First-principles data

We ran DFT-r2SCAN on tetragonal NbPd6Sc [P4/mmm] (remark: metallic, and in good metals electrons carry most of the heat) and found that its K/μ is 2.09, its longitudinal speed of sound is 5.41 km/s, its vt is 2.92 km/s, its average speed of sound is 3.26 km/s, its Debye temperature TD is 390 K and its κ_min is 1.0 W m⁻¹ K⁻¹.